Computed values

RPBE predicts that a nanosheet of Mo2 S6 W1 has an E_vac − E_VBM of 5.7 eV.

r²SCAN gives the point defect V_O⁰ (4-fold site) in Cu1 Ga1 Ge2 O6 (space group R3, no. 146) (40 atoms per supercell, pure elements as reference) (remark: doubtful: it includes the strain energy of another functional's geometry) an E_form of 3.5 eV.

GGA-PBEsol predicts that Ge1 O6 Sn1 Zn2 (space group C2/m, no. 12) has a direction-averaged optical dielectric constant of 4.422 and a n∞ (orientational average) of 2.103.

HSE06@PBE gives a sheet of Ga4Te2SeS (space group Cm) (2 layers) (remark: doubtful) an E_vac − E_VBM of 5.6 eV.

PET-OMAD-S (machine-learned potential) gives RuIn3 (space group P42/mnm) a volume per atom of 22 Å³/atom.

GGA-PBE gives a (010) thin film of titanium monosilicide (~8 Å thick, outermost Ti replaced by Mo) a mean density of states in a window of roughly ±0.2 eV centred on EF of 0.774 states/eV per atom, a spin polarization near EF of -2.84 % and a largest local spin magnetic moment μ_spin of 0.090 Bohr magnetons.

PBE+D3(BJ) gives the point defect Fe_Mo in Mo1 S4 W1 (space group P-6m2, no. 187) (sublattice concentration 1/4) a M_tot per cell of 2.003 Bohr magnetons and a largest local spin magnetic moment μ_spin of 1.763 Bohr magnetons.

PBE+D3(BJ) predicts that a nanosheet of S7 Se1 Sn4 (space group Cm, no. 8) (1 ML) has a theoretical minimum direct band gap of 1.159 eV.